First-principles data

r²SCAN+rVV10 predicts that WOBr$_4$ (I4/m) has a Br-site V$_{zz}$ of 21.7 ×10²¹ V/m², a Br quadrupolar asymmetry parameter η$_Q$ of 0.06, an unsigned quadrupole coupling constant (QCC) of Br of 162 MHz and a highest ν$_{NQR}$(Br) of 81.2 MHz. r²SCAN predicts that Ni2PdCu3 (R-3m) has a Pd-site V$_{zz}$ of 0.34 ×10²¹ V/m², a Pd quadrupolar asymmetry parameter η$_Q$ of 0.00, an unsigned quadrupole coupling constant (QCC) of Pd of 5.48 MHz, a highest ν$_{NQR}$(Pd) of 1.64 MHz, a Cu-site V$_{zz}$ of 1.72 ×10²¹ V/m² and a Cu quadrupolar asymmetry parameter η$_Q$ of 0.63. r²SCAN+rVV10 predicts that C$_{15}$H$_{18}$N$_2$O (P-1) has an O-site V$_{zz}$ of 17.1 ×10²¹ V/m², an O quadrupolar asymmetry parameter η$_Q$ of 0.74, an unsigned quadrupole coupling constant (QCC) of O of 10.6 MHz and a highest ν$_{NQR}$(O) of 2.92 MHz. r²SCAN gives Y3PdGa3Ge2 (P-62m) a Ga-site V$_{zz}$ of -6.91 ×10²¹ V/m², a Ga quadrupolar asymmetry parameter η$_Q$ of 0.05, an unsigned quadrupole coupling constant (QCC) of Ga of 28.6 MHz, a highest ν$_{NQR}$(Ga) of 14.3 MHz, a Ge-site V$_{zz}$ of -12.4 ×10²¹ V/m² and a Ge quadrupolar asymmetry parameter η$_Q$ of 0.00. r²SCAN+rVV10 predicts that Ba$_6$N$_3$Se (P2$_1$/m) has a Se-site V$_{zz}$ of -5.21 ×10²¹ V/m² and a Se quadrupolar asymmetry parameter η$_Q$ of 0.56. r²SCAN+rVV10 gives ordered CsCd$_{0.5}$Zn$_{0.5}$P (Ibam) a Cs-site V$_{zz}$ of 1.20 ×10²¹ V/m², a Cs quadrupolar asymmetry parameter η$_Q$ of 0.26, an unsigned quadrupole coupling constant (QCC) of Cs of 0.099 MHz, a highest ν$_{NQR}$(Cs) of 0.021 MHz, a Cd-site V$_{zz}$ of 2.61 ×10²¹ V/m² and a Cd quadrupolar asymmetry parameter η$_Q$ of 0.61. r²SCAN+rVV10 predicts that La$_6$P$_2$NSe$_3$ (C2/m) has a P-site V$_{zz}$ of 0.46 ×10²¹ V/m², a P quadrupolar asymmetry parameter η$_Q$ of 0.03, a N-site V$_{zz}$ of 0.34 ×10²¹ V/m², a N quadrupolar asymmetry parameter η$_Q$ of 0.41, an unsigned quadrupole coupling constant (QCC) of N of 0.169 MHz and a highest ν$_{NQR}$(N) of 0.144 MHz. r²SCAN gives Y$_2$Pd$_6$Si (R-3m) a Si-site V$_{zz}$ of -3.19 ×10²¹ V/m² and a Si quadrupolar asymmetry parameter η$_Q$ of 0.00. r²SCAN gives Hf3MnAl3Si2 (P-62m) a Si-site V$_{zz}$ of -1.59 ×10²¹ V/m² and a Si quadrupolar asymmetry parameter η$_Q$ of 0.02. r²SCAN predicts that Hf$_2$Al$_3$C$_4$ (P6$_3$/mmc) has a Hf-site V$_{zz}$ of -0.30 ×10²¹ V/m², a Hf quadrupolar asymmetry parameter η$_Q$ of 0.00, an unsigned quadrupole coupling constant (QCC) of Hf of 24.4 MHz and a highest ν$_{NQR}$(Hf) of 5.23 MHz. r²SCAN predicts that Cr$_2$Pd$_9$In (P4/mmm) has an In-site V$_{zz}$ of 0.45 ×10²¹ V/m², an In quadrupolar asymmetry parameter η$_Q$ of 0.00, an unsigned quadrupole coupling constant (QCC) of In of 8.33 MHz and a highest ν$_{NQR}$(In) of 1.39 MHz. r²SCAN+rVV10 predicts that CaAg$_2$Bi$_2$ (Cmcm) has a Ca-site V$_{zz}$ of 0.10 ×10²¹ V/m², a Ca quadrupolar asymmetry parameter η$_Q$ of 0.79, an unsigned quadrupole coupling constant (QCC) of Ca of 0.094 MHz and a highest ν$_{NQR}$(Ca) of 0.019 MHz. r²SCAN+rVV10 gives CsAgS (Cmcm) a Cs-site V$_{zz}$ of -8.69 ×10²¹ V/m², a Cs quadrupolar asymmetry parameter η$_Q$ of 0.25, an unsigned quadrupole coupling constant (QCC) of Cs of 0.720 MHz, a highest ν$_{NQR}$(Cs) of 0.153 MHz, an Ag-site V$_{zz}$ of -23.7 ×10²¹ V/m² and an Ag quadrupolar asymmetry parameter η$_Q$ of 0.03. r²SCAN+rVV10 predicts that C19H19NO (Cc) has an O-site V$_{zz}$ of 16.8 ×10²¹ V/m², an O quadrupolar asymmetry parameter η$_Q$ of 0.99, an unsigned quadrupole coupling constant (QCC) of O of 10.4 MHz, a highest ν$_{NQR}$(O) of 2.75 MHz, a N-site V$_{zz}$ of -9.82 ×10²¹ V/m² and a N quadrupolar asymmetry parameter η$_Q$ of 0.32. r²SCAN predicts that La$_8$IrSn$_2$ (C2/m) has a Sn-site V$_{zz}$ of -5.87 ×10²¹ V/m² and a Sn quadrupolar asymmetry parameter η$_Q$ of 0.80. r²SCAN gives Hf3Mo2Pt (P-3m1) a Mo-site V$_{zz}$ of 2.08 ×10²¹ V/m², a Mo quadrupolar asymmetry parameter η$_Q$ of 0.00, an unsigned quadrupole coupling constant (QCC) of Mo of 1.11 MHz and a highest ν$_{NQR}$(Mo) of 0.332 MHz. r²SCAN+rVV10 gives Pd$_2$RhTe$_6$ (P-31m) a Te-site V$_{zz}$ of -13.1 ×10²¹ V/m² and a Te quadrupolar asymmetry parameter η$_Q$ of 0.97. r²SCAN+rVV10 predicts that BaPbCdBr$_6$ (P-31c) has a Cd-site V$_{zz}$ of -0.43 ×10²¹ V/m², a Cd quadrupolar asymmetry parameter η$_Q$ of 0.00, a Br-site V$_{zz}$ of -14.8 ×10²¹ V/m², a Br quadrupolar asymmetry parameter η$_Q$ of 0.42, an unsigned quadrupole coupling constant (QCC) of Br of 111 MHz and a highest ν$_{NQR}$(Br) of 57.0 MHz. r²SCAN gives SrMg2InSi (I4mm) a Sr-site V$_{zz}$ of 1.94 ×10²¹ V/m², a Sr quadrupolar asymmetry parameter η$_Q$ of 0.00, an unsigned quadrupole coupling constant (QCC) of Sr of 14.3 MHz, a highest ν$_{NQR}$(Sr) of 2.38 MHz, a Mg-site V$_{zz}$ of -0.66 ×10²¹ V/m² and a Mg quadrupolar asymmetry parameter η$_Q$ of 0.99. r²SCAN gives Tl2InAlF6 (R-3) an Al-site V$_{zz}$ of -0.114 ×10²¹ V/m², an Al quadrupolar asymmetry parameter η$_Q$ of 0.00, an unsigned quadrupole coupling constant (QCC) of Al of 0.405 MHz, a highest ν$_{NQR}$(Al) of 0.121 MHz, a F-site V$_{zz}$ of 5.82 ×10²¹ V/m² and a F quadrupolar asymmetry parameter η$_Q$ of 0.10. r²SCAN predicts that ScNiGa (C2/m) has a Sc-site V$_{zz}$ of 1.40 ×10²¹ V/m², a Sc quadrupolar asymmetry parameter η$_Q$ of 0.87, an unsigned quadrupole coupling constant (QCC) of Sc of 7.46 MHz, a highest ν$_{NQR}$(Sc) of 1.47 MHz, a Ni-site V$_{zz}$ of 4.28 ×10²¹ V/m² and a Ni quadrupolar asymmetry parameter η$_Q$ of 0.15. r²SCAN gives Ag$_2$In$_8$Sn$_3$ (C2/m) an Ag-site V$_{zz}$ of -0.85 ×10²¹ V/m² and an Ag quadrupolar asymmetry parameter η$_Q$ of 0.52. r²SCAN predicts that SrAg$_2$TiF$_8$ (P2/m) has an Ag-site V$_{zz}$ of 10.5 ×10²¹ V/m², an Ag quadrupolar asymmetry parameter η$_Q$ of 0.00, a Sr-site V$_{zz}$ of -8.12 ×10²¹ V/m², a Sr quadrupolar asymmetry parameter η$_Q$ of 0.67, an unsigned quadrupole coupling constant (QCC) of Sr of 59.9 MHz and a highest ν$_{NQR}$(Sr) of 9.61 MHz. r²SCAN+rVV10 gives ZrTeSe (C2/m) a Se-site V$_{zz}$ of 2.10 ×10²¹ V/m² and a Se quadrupolar asymmetry parameter η$_Q$ of 0.34.